1. LaRuIrB2 (I-4m2), (100) surface, 7.8 Å film: hybrid DFT (HSE06) work function 4.14 eV
2. trigonal ordered Sr0.5Ca0.5AgAs (P-3m1, #164): DFT (r2SCAN) volume 23.6 Å³ per atom
3. CoAsTe (P213), (001) surface, 8.9 Å film: r2SCAN+rVV10 surface energy 1.09 J/m²
4. monoclinic Sr2MgPt2Sn3 (010) (Cm, #8), slab thickness = 8.8 Å: PET-OMat-S (machine-learned potential) surface energy 0.78 J/m²